compound & space group & functional & DOS(E$_F$) (with SOC) [per eV per atom] \\
\hline
Bi2Cu2InO4S2 & I4/mmm & r²SCAN+rVV10 & 0.23 \\
tetragonal PdAg$_2$Au$_9$ & #123 & r2SCAN meta-GGA & 0.25 \\
trigonal Hf$_3$ZrSb$_2$P$_2$ & #156 & r2SCAN meta-GGA & 0.22 \\
tetragonal TaNb$_2$Ga$_2$ & #127 & r2SCAN meta-GGA & 0.36 \\
tetragonal TiTaSi$_2$Sb$_2$ & #99 & r2SCAN meta-GGA & 0.29 \\
Sb4Te2Se & R-3m & r²SCAN+rVV10 & 0.08 \\
rhombohedral PdPtTe$_3$ & #166 & r²SCAN+rVV10 & 0.32 \\
CuTeSe2 & Cm & r²SCAN+rVV10 & 0.24 \\